Simulation summary

Within ωB97M-V//r2SCAN+rVV10, the reaction Ga* + pyridine(g) → Ga(py)* (py = pyridine) at a top Ga atom (originally bonded to 5 F) on GaF3(01-12) at its fivefold site (2.01 nm² cell) (remark: not checked against measurements) is found to have a reaction energy of the ligand's uptake of -2.24 eV.